Simulation summary

r2SCAN predicts that the (10-1) surface of Ca7MnV8O16 [C2] has an E_surf of 1.8 J/m^2. r²SCAN+rVV10 gives the TlMgBa₃(001) surface [Pmc2₁] an E_surf of 0.5 J/m^2. r2SCAN predicts that the sulvanite NbCu₃Se₄(100) surface [P-43m] (remark: may be polar) has an E_surf of 0.6 J/m^2. r2SCAN predicts that the ThCr2Si2-type Rh₂BaAs₂(001) surface [I4/mmm] has an E_surf of 0.6 J/m^2. r2SCAN predicts that the (10-11) surface of Nb2Fe3Al [P63/mmc] has an E_surf of 2.6 J/m^2. r2SCAN gives the (101) surface of Th2SnN2 [I4/mmm] (remark: perhaps lowered by a distortion) an E_surf of 0.8 J/m^2. r²SCAN+U predicts that the MnZnSiO₄(11-20) surface [R-3] (remark: perhaps lowered by a distortion) has an E_surf of 1.1 J/m^2. r²SCAN+rVV10 gives the Ag₂Tl₂GeTe₄(100) surface [Ibam] an E_surf of 0.4 J/m^2.